First-principles data

formula  symmetry  system  functional  remark  result
diamond cubic Si  Fd-3m  Pt on Si's site next to Sb on Si's site, net spin 1 μB at charge 0 and 0 μB at charge -1  HSE  the spin is unsure; such values missed their lab check  PL FWHM (0 K, hole capture, initial charge -1) 0.11 eV
interstitial atom of H sitting inside the free-standing GaS monolayer  -  -  dielectric-dependent range-separated hybrid r2SCAN  such values missed their lab check  (-/+) level relative to the valence band maximum 2.42 eV; (-/+) level's depth below the conduction band minimum 1.87 eV; charge-state transition energy E(+1/-1) on the absolute vacuum scale -4.91 eV